DFT results

## hexagonal Mg<sub>2</sub>HfZn<sub>6</sub> in P6/mmm
DFT (PBEsol) results
D(E) averaged from about 0.2 eV below to about 0.2 eV above E<sub>F</sub>: 0.420 states/eV per atom
Voigt–Reuss–Hill shear modulus: 40.96 GPa
Young's modulus (Voigt–Reuss–Hill average): 105.5 GPa
C<sub>11</sub>: 159.5 GPa
C<sub>12</sub>: 58.21 GPa
C<sub>13</sub>: 47.96 GPa

## tetragonal TiAg<sub>2</sub> in P4/nmm
DFT-LDA results
remark: doubtful
D(E) averaged from about 0.2 eV below to about 0.2 eV above E<sub>F</sub>: 0.494 states/eV per atom

## monoclinic HfMoSe₄ in C2/m, monoclinic
r2SCAN+rVV10 results
D(E) averaged from about 0.2 eV below to about 0.2 eV above E<sub>F</sub>: 0.295 states/eV per atom
spin polarisation in the vicinity of the Fermi level: 91.12 %
maximum local spin moment: 1.764 Bohr magnetons

## Ru2GaAl in P4/mmm
DFT (PBEsol) results
D(E) averaged from about 0.2 eV below to about 0.2 eV above E<sub>F</sub>: 0.815 states/eV per atom
mean Fermi speed: 4.594 10⁵ m/s
Voigt–Reuss–Hill shear modulus: 111.2 GPa
Young's modulus (Voigt–Reuss–Hill average): 286.4 GPa
C<sub>11</sub>: 338.5 GPa
C<sub>12</sub>: 169.3 GPa

## Nd2AuZnSi2 in P-6m2, at 2 GPa
optB88-vdW+U+SOC results
D(E) averaged from about 0.2 eV below to about 0.2 eV above E<sub>F</sub>: 0.664 states/eV per atom
maximum local spin moment: 2.900 Bohr magnetons
largest orbital moment magnitude on any atom: 1.407 Bohr magnetons

## La2AsO2 in I4/mmm
DFT-LDA results
D(E) averaged from about 0.2 eV below to about 0.2 eV above E<sub>F</sub>: 0.215 states/eV per atom

## Ge3C in R-3m
BEEF-vdW results
D(E) averaged from about 0.2 eV below to about 0.2 eV above E<sub>F</sub>: 0.109 states/eV per atom

## Ba2IrZnN in P4/mmm, +2% uniaxial strain along [110]
DFT (PBEsol) results
D(E) averaged from about 0.2 eV below to about 0.2 eV above E<sub>F</sub>: 0.452 states/eV per atom
strain energy: 0.882 meV atom⁻¹
uniaxial stress (+ tensile, − compressive): 0.570 GPa

## monoclinic MoNbW<sub>2</sub>C<sub>2</sub> in Pm
DFT-LDA results
D(E) averaged from about 0.2 eV below to about 0.2 eV above E<sub>F</sub>: 0.416 states/eV per atom

## orthorhombic TiTaRu<sub>2</sub> in Cmcm
WC results
remark: doubtful: the average over energy may be far from the value at the Fermi level itself, and can even change the other way
D(E) averaged from about 0.2 eV below to about 0.2 eV above E<sub>F</sub>: 1.042 states/eV per atom

## trigonal TaZrS<sub>3</sub>Te in P3m1, cell parameters taken from TaMoS<sub>3</sub>Te
r2SCAN-L results
D(E) averaged from about 0.2 eV below to about 0.2 eV above E<sub>F</sub>: 0.862 states/eV per atom

## cubic NiGaP in F-43m
DFT (PBEsol) results
D(E) averaged from about 0.2 eV below to about 0.2 eV above E<sub>F</sub>: 0.298 states/eV per atom
mean Fermi speed: 6.301 10⁵ m/s
Voigt–Reuss–Hill shear modulus: 32.39 GPa
Young's modulus (Voigt–Reuss–Hill average): 90.19 GPa
C<sub>11</sub>: 167.2 GPa
C<sub>12</sub>: 125.2 GPa

## trigonal SrLaAu<sub>2</sub>P<sub>2</sub> in P-3m1, uniaxial strain ε = -3.6% along [11-20]
DFT (PBEsol) results
D(E) averaged from about 0.2 eV below to about 0.2 eV above E<sub>F</sub>: 0.372 states/eV per atom
strain energy: 13.03 meV atom⁻¹
uniaxial stress (+ tensile, − compressive): -5.189 GPa

## tetragonal Ca<sub>2</sub>InGaN<sub>2</sub> in P4mm
HSE06 hybrid DFT results
D(E) averaged from about 0.2 eV below to about 0.2 eV above E<sub>F</sub>: 0.109 states/eV per atom

## rhombohedral Li<sub>2</sub>Hg<sub>2</sub>PSb in R3m, cell parameters taken from Li<sub>2</sub>Cd<sub>2</sub>PSb
DFT (PBEsol) results
D(E) averaged from about 0.2 eV below to about 0.2 eV above E<sub>F</sub>: 0.091 states/eV per atom

## W2RuCu in Cmmm, on the lattice of W2RuPt
r2SCAN meta-GGA results
D(E) averaged from about 0.2 eV below to about 0.2 eV above E<sub>F</sub>: 0.586 states/eV per atom
direction-averaged Drude plasma frequency: 5.625 eV
direction-averaged ρλ: 9.671 10⁻¹⁶ Ω m²

## orthorhombic Mo<sub>4</sub>Pd in Fmmm
r2SCAN meta-GGA results
D(E) averaged from about 0.2 eV below to about 0.2 eV above E<sub>F</sub>: 0.651 states/eV per atom

## HfInZn in P4/nmm
HSE06 hybrid DFT results
D(E) averaged from about 0.2 eV below to about 0.2 eV above E<sub>F</sub>: 0.392 states/eV per atom

## tetragonal HfW<sub>5</sub>Ga<sub>2</sub> in P-4m2
DFT (PBEsol) results
remark: doubtful
D(E) averaged from about 0.2 eV below to about 0.2 eV above E<sub>F</sub>: 0.428 states/eV per atom

## rock salt SnAs in Fm-3m
PBEsol+SOC results
D(E) averaged from about 0.2 eV below to about 0.2 eV above E<sub>F</sub>: 0.316 states/eV per atom
mean Fermi speed: 14.93 10⁵ m/s

## orthorhombic MoB<sub>2</sub> in Pmmn
r2SCAN+rVV10 results
D(E) averaged from about 0.2 eV below to about 0.2 eV above E<sub>F</sub>: 0.188 states/eV per atom

## tetragonal CaLa<sub>2</sub>Zn in P4mm
HSE06 hybrid DFT results
D(E) averaged from about 0.2 eV below to about 0.2 eV above E<sub>F</sub>: 0.952 states/eV per atom
mean Fermi speed: 2.808 10⁵ m/s

## hexagonal ZrPt<sub>2</sub>Ga in P6<sub>3</sub>/mmc
r2SCAN meta-GGA results
D(E) averaged from about 0.2 eV below to about 0.2 eV above E<sub>F</sub>: 0.456 states/eV per atom

## hexagonal close-packed Ru
AM05 results
D(E) averaged from about 0.2 eV below to about 0.2 eV above E<sub>F</sub>: 0.766 states/eV per atom
mean Fermi speed: 6.743 10⁵ m/s